DFT results

Compound & Symmetry & Case & Method & Remark & Result \\
\hline
rutile germanium dioxide & P4$_2$/mnm & point defect Pb$_\text{Ge}$ & HSE06 & - & minimum Pb–O interatomic distance in charge state 0 2.06 angstrom; distance of the Pb atom from the lattice site, charge 0 0.00 angstrom \\
HfO2 & Pca21 & Pb on Hf's site & r2SCAN & this charge state isn't settled & minimum Pb–O interatomic distance in charge state +2 2.06 angstrom; distance of the Pb atom from the lattice site, charge +2 0.14 angstrom; minimum Pb–O interatomic distance in charge state +1 2.09 angstrom; distance of the Pb atom from the lattice site, charge +1 0.05 angstrom \\
rutile (titanium dioxide) & - & point defect Pb$_\text{Ti}$ & HSE06 & this charge state isn't settled & minimum Pb–O interatomic distance in charge state +2 2.08 angstrom; distance of the Pb atom from the lattice site, charge +2 0.10 angstrom; minimum Pb–O interatomic distance in charge state 0 2.10 angstrom; distance of the Pb atom from the lattice site, charge 0 0.00 angstrom; minimum Pb–O interatomic distance in charge state -2 2.25 angstrom; distance of the Pb atom from the lattice site, charge -2 0.00 angstrom \\